| formula | symmetry | functional | result |
|---|---|---|---|
| YAuSe2 | P-421m | r2SCAN shifted to the HSE06 gap | ordinary refractive index at 589 nm 3.53; refractive index n in the crystallographic c direction at λ = 589 nm 3.35 |
| KZnRhF6 | Imma | r2SCAN shifted to the HSE06 gap | refractive index na at 589 nm 1.58; refractive index nb at 589 nm 1.63; refractive index n in the crystallographic c direction at λ = 589 nm 1.56 |
| orthorhombic Cs₂Cu₂Se₄Zr | C222 | r2SCAN+rVV10 shifted to the HSE06 gap | refractive index na at 589 nm 2.56; refractive index nb at 589 nm 2.38; refractive index n in the crystallographic c direction at λ = 589 nm 2.56 |
| orthorhombic IO₄PbRe | Pmn2₁ | r2SCAN shifted to the HSE06 gap | refractive index na at 589 nm 2.50; refractive index nb at 589 nm 2.39; refractive index n in the crystallographic c direction at λ = 589 nm 2.28 |
| Ba4HfTi3O12 | I4mm | r2SCAN shifted to the HSE06 gap | ordinary refractive index at 589 nm 2.27; refractive index n in the crystallographic c direction at λ = 589 nm 2.23 |
| monoclinic C₁₂H₁₄CaN₂O₈ | C2/m | r2SCAN+rVV10 shifted to the HSE06 gap | n(589 nm) at 7° from the a axis 1.55; refractive index at 589 nm nearly normal to the ab plane 1.78; refractive index nb at 589 nm 1.85 |
| tetragonal lead tetrafluoride | I4/mmm | r2SCAN+rVV10 shifted to the HSE06 gap | ordinary refractive index at 589 nm 1.65; refractive index n in the crystallographic c direction at λ = 589 nm 1.80 |
| orthorhombic BrLuPo | Pmmn | r2SCAN shifted to the HSE06 gap + spin-orbit coupling | refractive index na at 589 nm 3.28; refractive index nb at 589 nm 3.82; refractive index n in the crystallographic c direction at λ = 589 nm 2.60 |
| monoclinic NaO₆RbV₂ | C2/c | r2SCAN shifted to the HSE06 gap | refractive index at 7° from [001] at a wavelength of 589 nm 1.82; refractive index nearly perpendicular to (100) at a wavelength of 589 nm 1.94; refractive index nb at 589 nm 1.94 |
| triclinic AgBaO₈S₂ | P-1 | r2SCAN shifted to the HSE06 gap | index of refraction at 48° to the b-axis for a wavelength of 589 nm 1.77; refractive index at 31° from [001] at a wavelength of 589 nm 2.20; n(589 nm) at 6° from the a axis 2.80 |
| rhombohedral Li₆Na₂O₆Pt | R-3 | r2SCAN shifted to the HSE06 gap | ordinary refractive index at 589 nm 1.94; refractive index n in the crystallographic c direction at λ = 589 nm 2.05 |
| monoclinic Se₂SiSr₂Te₂ | P2₁/m | r2SCAN+rVV10 shifted to the HSE06 gap | refractive index nb at 589 nm 2.63; refractive index along a* (λ = 589 nm) 2.68; refractive index n in the crystallographic c direction at λ = 589 nm 2.88 |
| triclinic C₂₀H₁₃BrO₅ | P-1 | r2SCAN+rVV10 shifted to the HSE06 gap | n(589 nm) at 31° from the a axis 1.61; index of refraction at 20° to the b-axis for a wavelength of 589 nm 2.03; refractive index at 38° from [001] at a wavelength of 589 nm 2.33 |
| orthorhombic F₆FrGaMg | Imma | r2SCAN shifted to the HSE06 gap | refractive index na at 589 nm 1.49; refractive index nb at 589 nm 1.48; refractive index n in the crystallographic c direction at λ = 589 nm 1.49 |
| rhombohedral HoO₆RhSr₃ | R-3c | r2SCAN shifted to the HSE06 gap | ordinary refractive index at 589 nm 2.04; refractive index n in the crystallographic c direction at λ = 589 nm 2.16 |
| Na2TlPuF6 | R3 | r2SCAN shifted to the HSE06 gap | ordinary refractive index at 589 nm 1.56; refractive index n in the crystallographic c direction at λ = 589 nm 1.57 |